Computed values

formula  system  functional  remark  lowest temperature of the ALD window (scanned from 50 to 400 °C) [°C]
two-step thermal ALD of Rh on Rh(100), with a [RhCl(CO)2]2 dose followed by an O3 dose  doses: 10 Pa for 2 s then 100 Pa for 10 s, with 5 s purges  a mean-field microkinetic model on optB88-vdW//rev-vdW-DF2 (worse than guessing on published processes)  this model missed its lab check; the model has no sink for the precursor's carbon, so any that stays limits growth; saturation is unsure, as dense layers rebuild the surface  200